Simulation summary

TiGeC2 (space group P63mc), -0.8% biaxial strain in the (0001) plane
functional: PBEsol
energy relative to the unstrained cell: 1.853 meV/atom
mean in-plane stress, positive in tension: -3.010 GPa